First-principles data

Task: estimate the r²SCAN result for an orthorhombic HfTiZnN(150) slab [Cmcm].
Answer: WF 3.67 eV

Q: What does r2SCAN+D4 give for an orthorhombic ZrS₅(021) slab [Cmcm] (remark: perhaps lowered by a distortion)?
A: The surface energy is 0.15 J/m².